At the r2SCAN level, an O atom (bonded to 1 In, 2 Ga and 1 Zn; 3.18 Å from the defect) at an O vacancy holding one H (charge -1; as H on metal; the missing O was bonded to 1 In and 3 Ga; nearest metals Ga at 2.0 Å, Ga at 2.2 Å, Ga at 2.5 Å, In at 2.5 Å and In at 2.9 Å) in amorphous InGaZnO4 (remark: not checked against measurements; a learned potential made the glass; metals trap two of the electrons, and in HSE06 such forms are almost never as stable as charge +1; without the cell's charged background, about 0.2 eV higher per unit of positive charge; with the core hole its sign may differ) shows an initial-state ΔBE(O 1s) vs. the O mean in the defect-free film of 0.84 eV and a change in the atom's initial-state O 1s binding energy on introducing the defect of 0.36 eV.